Task: estimate the MACE-MPA-0 (machine-learned potential) result for ZnRh4La2Ge3 (P-4m2).
Answer: atomic volume 18.9 Å3/atom

Task: estimate the PBEsol result for In2Rb2SiGe3O12 (P1) (lattice fixed to that of K2In2SiGe3O12) (remark: without LO-TO splitting).
Answer: highest optical phonon frequency at Γ 964 1/cm

Task: estimate the PBEsol result for chalcopyrite BeGeN2.
Answer: bulk modulus K 203 GPa

Task: estimate the r2SCAN result for RbMg4P2As (P4/mmm) (+1.2% uniaxial strain along [100]).
Answer: lowest optical phonon frequency at Γ (imaginary shown as negative) 31.46 1/cm

Q: What does WC give for CuPt2Co (P4/mmm)?
A: The calculated energy gap is 0.00 eV.

Task: estimate the PBEsol result for ZrTi5Ga2N2 (Amm2).
Answer: average DOS within approximately ±0.2 eV of the Fermi level 0.607 states/eV per atom, G_H 109.2 GPa, Hill-averaged Young's modulus 267.6 GPa, VRH Poisson's ratio 0.226, speed of sound (longitudinal, polycrystalline) 7.183 km s⁻¹ and polycrystalline transverse sound velocity 4.276 km s⁻¹

Q: What does HSE06 give for GeSi5C5Sn (P3m1) ((0001)-plane biaxial strain: -0.8%)?
A: The calculated energy gap is 0.00 eV.

Task: estimate the r2SCAN result for PtNiCu2 (P4/mmm) (lattice fixed to that of Cu2NiCo) (remark: doubtful: the average over energy may be far from the value at the Fermi level itself, and can even change the other way).
Answer: average DOS within approximately ±0.2 eV of the Fermi level 0.888 states/eV per atom

Q: What does PBEsol give for ZrTaTi2N4 (I4/mmm) (remark: without LO-TO splitting)?
A: The highest optical phonon frequency at Γ is 632 1/cm.

Q: What does r²SCAN+rVV10 give for SnS2 (R-3m)?
A: The lowest optical phonon frequency at Γ (imaginary shown as negative) is 200.8 1/cm.

Task: estimate the HSE06 result for Fe2Pt (Fm-3m).
Answer: net spin moment 2.57 μB/atom

Q: What does AM05 give for AlInPSb (R3m) ([1-100] axis strained uniaxially by +1.2%)?
A: The calculated energy gap is 0.00 eV.